Simulation summary

1. Rh1 Si1 in Pnma, No. 62, vacancy-mediated migration of manganese, substitutional on the Rh site, paired with a Rh vacancy, b < a < c setting: optB86b-vdW on r²SCAN geometries (remark: not checked against measurements) binding energy of the solute–vacancy pair (positive values mean binding) 0.13 eV